First-principles data

harmonic transition-state theory on rev-vdW-DF2 predicts that the reaction Ir(cyclo[CH2CH2CHCHCH2CHCHCH])(EtCp)* → Ir(EtCp)* + cyclo[CH2CH2CHCHCH2CHCHCH]* on Ir(100) (remark: this method missed its lab check on barriers; DFT didn't follow the whole path) has a lg(k_rev/s⁻¹) at 300 °C, site-normalised, unit coverages of -8.3.

harmonic transition-state theory on r2SCAN+rVV10//rev-vdW-DF2 gives the reaction Ru(PhEt)(chd)* + O* → Ru(chd)* + cyclo[C(CH2CH3)CH(O)CHCHCHCH]* on Ru(10-11) (PhEt: ethylbenzene, chd: 1,3-cyclohexadiene) (remark: the same calculation in rev-vdW-DF2 missed its lab check on barriers; an adsorbate's ring lies on the surface, and has nearly left its metal; a lower path, on which other bonds change too, may exist; only an estimate, as no saddle converged) a lg(k_rev/s⁻¹) at 300 °C, site-normalised, unit coverages of -18.3.

harmonic transition-state theory on RPBE//rev-vdW-DF2 gives the reaction HI* → H* + I* on Rh(111) precovered with 2.5 Me-amd per nm² (1.57 nm² cell, Me-amd: N,N'-dimethylacetamidinate) (remark: the saddle is mainly another motion than the bond's breaking) a lg(k_rev/s⁻¹) at 300 °C, site-normalised, unit coverages of -5.0.

harmonic transition-state theory on r2SCAN+rVV10//rev-vdW-DF2 predicts that the reaction Ru(PF3)3* → Ru(PF3)2* + PF3* on Al/Ru-terminated RuAl(110) (remark: the same calculation in rev-vdW-DF2 missed its lab check on barriers; a pose with a barely broken bond is lower; the slab's lower magnetic state isn't used) has a lg(k_rev/s⁻¹) at 300 °C, site-normalised, unit coverages of 4.8.